When Mn_V in Zr2V3Ir in R-3m (1/12 substitution) is calculated with HSE (remark: doubtful: the average over energy may be far from the value at the Fermi level itself, and can even change the other way), the density of states within about 0.4 eV of the Fermi energy is 0.490 states/eV per atom. We ran r²SCAN on chalcopyrite cadmium silicon phosphide and found that its E_form is -0.29 eV atom⁻¹. Experimentally, it has a formation enthalpy of -108.8 kJ/mol, or -0.2819 eV/atom.